## amorphous InGaZnO4, O atom (bonded to 1 In, 1 Ga and 1 Zn; 3.91 Å from the defect) at an O vacancy holding one H (charge -1; as H on metal; the missing O was bonded to 2 In and 1 Ga; nearest metals In at 1.9 Å, In at 2.5 Å, Ga at 3.1 Å, Ga at 3.7 Å and Ga at 3.8 Å)
LAK on r2SCAN geometries results
remark: such values missed their lab check; a learned potential made the glass; it may ionize in a larger cell; metals trap two of the electrons, and in HSE06 such forms are almost never as stable as charge +1
NQCC C_Q for ¹⁷O: 4.04 MHz